Calculated properties

Task: estimate the optB88-vdW result for ZnPbSe₂ in P3m1, trigonal.
Answer: hole mass (harmonic mean over directions) 0.458 m_e, elastic constant C11 56.81 GPa, elastic constant C12 24.18 GPa, elastic constant C13 19.88 GPa and elastic constant C33 48.50 GPa

Q: What does PET-OMAD-S (machine-learned potential) give for PdSi in P2₁3, cubic?
A: The longitudinal speed of sound in a polycrystal is 5.197 km/s, the transverse speed of sound in a polycrystal is 2.094 km/s and the elastic Debye temperature is 293.5 K.

Q: What does r2SCAN give for Ga₂AlN₃ in Imm2, orthorhombic (under biaxial strain of +1% in the (001) plane)?
A: The mean electronic relative permittivity is 5.042 and the long-wavelength refractive index (mean over directions) is 2.245.

Task: estimate the PBEsol result for NbBiSr₂O₆ in Pmm2, orthorhombic.
Answer: longest distance from Sr to its first shell of neighbours 2.502 Å